Simulation summary

When the band of the antisymmetric deformation of GeH3 bonded to Ge (4 modes per cell) at the reacting site after the step Ge2H6(g) → GeH3* + GeH3* (at the two atoms of one dimer (bare Ge and bare Ge)) on otherwise H-covered Si(001)-2×1 (2.4 nm² cell) is calculated with r²SCAN+rVV10 (remark: not checked against measurements; this method's intensities are noisy on Si and Ge, and weak ones by twofold or more; the product may have lower forms), the infrared band strength per cell for out-of-plane polarisation is 4.8 km/mol. When the band of the twist of SiH2 bonded to two O (mixed with the symmetric Si-O stretch of O bonded to two Si; motion of the slab's own bonds; one mode per cell) at the reacting site after the step O-H* + O-SiH3* → (O)2SiH2* + H2 (earlier: SiH3(NiPr2) binds at O-H and loses NiPr2 as HNiPr2) on a-SiO<sub>2</sub> terminated by OH at an areal density of 4.1 nm⁻² (1.5 nm² per periodic cell) is calculated with PBEsol (remark: not checked against measurements; one small patch, and a learned potential made the glass; the product may have lower forms; less sure, as it couples to atoms that were held), the infrared band strength per cell for out-of-plane polarisation is 1.4 km/mol.